crystal, symmetry, system, theory, specific surface energy [J/m^2]
K2Zn2Si8O19 (100) surface, C2, "top layer O, then ZnSiO", DFT-r2SCAN, 1.24
Cs2HgI4, P21/m, "(001) surface, ending in Cs over I", r2SCAN+rVV10, 0.16
Nb5Te4 (110) surface, I4/m, "top layer Te, then Nb", DFT-r2SCAN, 0.36
Mn3Sn2Ge (10-11) surface, P6/mmm, "top layer a half layer of Mn, then Sn", DFT-r2SCAN, 1.19
Cu2ZrTe2Se (40-1) surface, C2/m, "top layer Te, then Cu and Te", DFT-r2SCAN, 0.23
BaMn2Sn2 (101) surface, I4/mmm, "top layer a half layer of Ba, then Mn", DFT-r2SCAN, 0.86
MoSi (110) surface, P4/nmm, "top layer MoSi, then MoSi", DFT-r2SCAN, 2.21
SrCoGe2O6, C2/c, "(110) surface, ending in O over CoO", r2SCAN+U, 0.85